First-principles data

Boltzmann equation in PET-MAD, on a structure that the potential relaxed and DFT didn't run on La2Sn2O7 (Fd-3m, no. 227), temperature: 300 finished: Tr(κ_L)/3 at 300 K (BTE, ML interatomic potential) = 6.14 W/(m K), maximum directional lattice thermal conductivity κ_lat at T = 300 K (BTE with MLIP force constants) = 6.14 W/(m K), κ_L along the lowest-κ direction at 300 K (MLIP, BTE) = 6.14 W/(m K), MLIP-based Boltzmann-transport lattice thermal conductivity anisotropy (highest/lowest direction) at 300 K = 1.00, κ_L,avg (300 K, isotopically pure, BTE, MLIP) = 6.17 W/(m K), mode-averaged relative phonon linewidth ⟨Γ/ω⟩ (MLFF + BTE, 300 K) = 2.16 %